| formula | space group | method | E_surf [J m⁻²] |
|---|---|---|---|
| Na2SrCl4(010) | #63 | r²SCAN | 0.3 |
| Ni7Pt(111) | #225 | r²SCAN | 2.0 |
| PdSiS3(001) | #12 | r²SCAN | 0.0 |
| Dy3CuO(023) | #63 | r²SCAN | 1.2 |